DFT results

AM05 predicts that HfSn5N8 (space group R-3m) has an electron band mass of 0.12 m0.
DFT-PBEsol gives Mg4ScAlO7 (space group P63/mmc) an electron band mass of 0.43 m0.
rev-vdW-DF2 gives BiSeI (space group P21/m) (+0.5% biaxial strain parallel to (100)) an electron band mass of 0.21 m0.
optB88-vdW gives 6H-SiC ([1-100], [11-20] shear strain component = +1.5%) an electron band mass of 0.51 m0. In experiments on unstrained SiC (6H, P63mc), the electron mass is 0.61 m_e.
SCAN+rVV10 gives Ca4SnGeS6 (space group C2/m) (remark: doubtful) an electron band mass of 0.19 m0.
DFT-r2SCAN gives SbAs3Te6 (space group P21/m) (+3.6% biaxial strain parallel to (001)) an electron band mass of 0.16 m0.
TASK gives SrO (space group Pm-3m) (at 15 GPa) an electron band mass of 0.49 m0. Experiment gives SrO (Fm-3m) at ambient pressure an electron mass of 0.77 m_e (polaron, Hall mobility).
DFT-PBEsol predicts that CdGeTeO6 (space group P312) has an electron band mass of 0.25 m0.
rVV10 predicts that SiH3F (space group P21/c) has an electron band mass of 0.79 m0.
DFT-r2SCAN predicts that Ga2S2Te (space group I41md) (-1% biaxial strain in the (110) plane) has an electron band mass of 0.42 m0.
rVV10 gives β-acetonitrile (C2H3N) (space group Cmc21) (at 2 GPa) an electron band mass of 1.04 m0.
DFT (LDA) gives ZrP2O6H2 (space group P-3m1) (+1.6% biaxial (0001) strain at constant perpendicular cell length) an electron band mass of 0.92 m0.
DFT-r2SCAN predicts that Y2Si2O7 (space group Fd-3m) has an electron band mass of 1.31 m0.
DFT-HSE06 predicts that Y2SiCrO8 (space group I-4) has an electron band mass of 2.09 m0.
mBJ predicts that SnCd3S4 (space group Pm) (remark: doubtful) has an electron band mass of 0.53 m0.
DFT-HSE06 predicts that AuIF6 (space group R-3) (remark: doubtful) has an electron band mass of 0.56 m0.
DFT (LDA) predicts that C3H8ClNO4 (space group P21/c) (under an applied pressure of 4 GPa) has an electron band mass of 1.38 m0.
DFT-PBEsol predicts that GaNbO4 (space group C2/m) has an electron band mass of 1.72 m0.
WC gives Li3GaN2 (space group Ia-3) an electron band mass of 0.33 m0.
DFT-r2SCAN predicts that Pb4S2SeTe (space group I-42m) has an electron band mass of 0.41 m0.
rVV10 predicts that C5FeO5 (space group C2/c) (at 0.5 GPa) has an electron band mass of 4.51 m0.
HSE06+D3 predicts that YClAt2 (space group R3m) has an electron band mass of 0.60 m0.
WC predicts that SnZn4S3Se2 (space group Imm2) (remark: doubtful) has an electron band mass of 1.57 m0.
DFT-r2SCAN predicts that CaSnCl6 (space group P312) (remark: doubtful) has an electron band mass of 0.67 m0.